Computed values

* BaGa4Sn (P3m1): r2SCAN meta-GGA density of states within about 0.2 eV of the Fermi energy 0.367 states/eV per atom
* HFeSe2 (Pnma, no. 62), (100)-oriented surface, 17.9 Å thick film: DFT (PBE) (remark: doubtful) density of states within about 0.2 eV of the Fermi energy 0.711 states/eV per atom